SrMgCoGa2 (P4/mmm), spins ferromagnetic / r2SCAN / spin polarization near the Fermi level 36.33 % / largest local spin magnetic moment μ_spin 0.836 μ_B
Rb₂CuNiCl₆ (rubidium copper nickel chloride) (P3̄m1), +1% isotropic strain within the (0001) plane / PBEsol / spin polarization near the Fermi level -15.22 % / largest local spin magnetic moment μ_spin 1.286 μ_B
intermetallic Ni₂Cu₄Al (R3m), -1.6% isotropic strain within the (0001) plane / PBEsol (remark: doubtful) / spin polarization near the Fermi level -20.46 %
intermetallic Eu₄PdCuZn₂ (P6̄m2) / HSE06+D3(BJ) / spin polarization near the Fermi level 30.69 % / largest local spin magnetic moment μ_spin 7.058 μ_B
Nb2ReS4Se2 (P3m1) / optB88-vdW (remark: doubtful) / spin polarization near the Fermi level 3.05 %
intermetallic Mo₄Rh₈Co₃Ni (Cm), +2% isotropic strain within the (010) plane / vdW-DF-C09 (remark: doubtful: the run may have ended in a false, metastable or unconverged electronic or spin state) / spin polarization near the Fermi level -1.63 % / largest local spin magnetic moment μ_spin 0.259 μ_B
LaIrCoO₆ (lanthanum iridium cobalt oxide) (P312), pressurized to 8 GPa / PBEsol / spin polarization near the Fermi level 6.77 % / largest local spin magnetic moment μ_spin 0.697 μ_B
UFe₄C₄ (uranium iron carbide) (I4/m) / PBEsol / spin polarization near the Fermi level 28.53 % / largest local spin magnetic moment μ_spin 0.753 μ_B
PdFe4Co4Ni (P4mm) / PBEsol (remark: doubtful) / spin polarization near the Fermi level -52.30 %
UPdSb (uranium palladium antimonide) (P6₃/mmc) / PBEsol / spin polarization near the Fermi level 35.67 % / largest local spin magnetic moment μ_spin 2.068 μ_B
Ba₂LaCoO₆ (barium lanthanum cobalt oxide) (Fm3̄m), -1% isotropic strain within the (001) plane / r2SCAN / spin polarization near the Fermi level -99.99 % / largest local spin magnetic moment μ_spin 1.477 μ_B / energy difference ΔE with respect to the unstrained lattice 2.991 meV atom⁻¹ / avg. in-plane stress (+ = tension) -3.085 GPa
intermetallic Fe₄CoAl₂ (R3̄m) / PBEsol / spin polarization near the Fermi level 12.44 % / largest local spin magnetic moment μ_spin 2.051 μ_B / MCA energy (positive for easy-axis anisotropy) 0.089 meV atom⁻¹ / uniaxial magnetocrystalline anisotropy constant Ku (positive for easy axis) 1.272 MJ/m³ / orbital magnetic moment of the most magnetic element 0.042 μ_B
intermetallic Ta₃MnFe₂ (P4/mmm) / AM05 / spin polarization near the Fermi level 61.77 %
intermetallic Mn₃Ir₄ (I4/mmm) / PBEsol / spin polarization near the Fermi level 2.89 % / largest local spin magnetic moment μ_spin 0.704 μ_B
Sr₂Ni₄Si₃ (strontium nickel silicide) (I4̄m2) / OFR2 / spin polarization near the Fermi level -12.97 % / largest local spin magnetic moment μ_spin 0.377 μ_B
Co₃RuNi₄Si₄ (cobalt ruthenium nickel silicide) (Pm) / HSE06 / spin polarization near the Fermi level 0.15 % / largest local spin magnetic moment μ_spin 1.655 μ_B
intermetallic Mo₃Fe (Pm3̄n) / r²SCAN+rVV10 (remark: doubtful) / spin polarization near the Fermi level 5.51 %
Nb2CoIrNi8 (P-4m2) / r2SCAN / spin polarization near the Fermi level -23.77 % / largest local spin magnetic moment μ_spin 1.852 μ_B
intermetallic Fe₃Ni₇ (C2/m), +3% isotropic strain within the (001) plane / PBEsol / spin polarization near the Fermi level -62.79 % / largest local spin magnetic moment μ_spin 2.881 μ_B / energy difference ΔE with respect to the unstrained lattice 21.30 meV atom⁻¹ / avg. in-plane stress (+ = tension) 9.970 GPa
TaCoSe₅ (tantalum cobalt selenide) (Cmcm), in the unit cell of TaCoTe₅ / LDA / spin polarization near the Fermi level -56.78 % / largest local spin magnetic moment μ_spin 1.232 μ_B
intermetallic Fe₄Ni₃ (I4/mmm) / PBEsol (remark: doubtful: two programs disagree under PBEsol) / spin polarization near the Fermi level -20.97 %
CoNiCl6 (R3m) / BEEF-vdW / spin polarization near the Fermi level 53.10 % / largest local spin magnetic moment μ_spin 0.813 μ_B
FeCo3Pt (P21/m), at 12 GPa / PBEsol (remark: doubtful) / spin polarization near the Fermi level -45.03 %
AgB₂Br₈Ni (P3̄m1) / r2SCAN / spin polarization near the Fermi level -97.47 % / largest local spin magnetic moment μ_spin 0.939 μ_B